First-principles data

PBEsol ΔSCF on r2SCAN+rVV10 geometries run on hydroxylated monoclinic ZrO2(-111), with 4.5 bridging OH per nm², N atom (in C3H9NOZr; bonded to 2 C and Zr) of the adsorbed product of the step (O)2Zr(NEtMe)2* + H2O → (O)2Zr(NEtMe)(OH)* + HNEtMe (earlier: Zr(NEtMe)4 binds at O-H and loses NEtMe as HNEtMe, then the grafted group loses NEtMe as HNEtMe to another O-H), coverage 0.75 per nm² (remark: its lab check passed, but had no case like this; the product may have lower forms) finished: BE(N 1s) relative to E_vac of the surface prior to adsorption (single-line experimental calibration) = 402.41 eV
HSE06 ΔSCF on r2SCAN+rVV10 geometries run on (0001) surface of β-Si3N4 with 6.0 F/nm² and 6.0 NH/nm², surface N atom (bonded to H and Si, and to O of the adsorbate; 1.2 Å below the adsorbate-free surface's top heavy atom) beside adsorbed atomic O, adsorbate coverage of 0.67 per nm² (remark: its lab check passed, but had no case like this; a bond of the surface opens) finished: BE(N 1s) relative to E_vac of the surface prior to adsorption (single-line experimental calibration) = 405.07 eV, ΔEB(N 1s) relative to the substrate line = 2.28 eV
HSE06 ΔSCF on r2SCAN+rVV10 geometries run on AlN(10-10) surface with every topmost Al capped by one OH and every topmost N by one H, N atom (in C6H18N3Ti; bonded to 2 C and Ti; one of 3 alike) of the adsorbed product of the step O-H* + Ti(NMe2)4 → O-Ti(NMe2)3* + HNMe2, adsorbate coverage of 1.08 per nm² (remark: its lab check passed, but had no case like this; the surface is metastable, as it has a lower form; the product may have lower forms) finished: BE(N 1s) relative to E_vac of the surface prior to adsorption (single-line experimental calibration) = 402.91 eV, ΔEB(N 1s) relative to the substrate line = 1.01 eV
PBEsol ΔSCF on r2SCAN+rVV10 geometries run on α-cristobalite SiO2(101) with 4.9 single silanols per nm², N atom (in C6H18N3V; bonded to 2 C and V; one of 3 alike) of the adsorbed product of the step O-H* + V(NMe2)4 → O-V(NMe2)3* + HNMe2, coverage 0.61 per nm² (remark: its lab check passed, but had no case like this; the product may have lower forms) finished: BE(N 1s) relative to E_vac of the surface prior to adsorption (single-line experimental calibration) = 403.69 eV